Calculated properties

[r2SCAN] weberite-type Sm3TaO7 [C2221, no. 20]: E_form = -3.7 eV atom⁻¹
[r2SCAN] hexagonal Hf3Co2NiGa3 [P-62m, no. 189]: E_form = -0.6 eV atom⁻¹
[r2SCAN] tetragonal La2AgAu3Al4 [P-4m2, no. 115]: E_form = -0.7 eV atom⁻¹
[r2SCAN+rVV10] triclinic C14H26Cl4Hg2N2O4P2S2 [P-1, no. 2]: E_form = -0.4 eV atom⁻¹
[r2SCAN+rVV10] C36H29N3O8 [P1]: E_form = -0.2 eV atom⁻¹
[r2SCAN] BaPd3As2 [C2/m]: E_form = -0.7 eV atom⁻¹
[r2SCAN+U] orthorhombic CsMn2O4 [Pmmn, no. 59]: E_form = -2.0 eV atom⁻¹
[r2SCAN+rVV10] monoclinic Cs2KCu2Cl6 [C2/m, no. 12]: E_form = -1.6 eV atom⁻¹